Compound; Symmetry; Method; Remark; ΔE_mix vs. Immm Sr₂CuO₃ and Immm Sr₂CuS₃ [meV/atom]
Sr₂CuS₂O; Immm; r²SCAN; doubtful: the cell and its end members may not have kept one structure; 57.08